First-principles data

CdHg5S4Te2 [P3m1] by DFT (r2SCAN) → atomic volume 28.9 A^3/atom
NSe2 [Im-3] by DFT-LDA → atomic volume 20.0 A^3/atom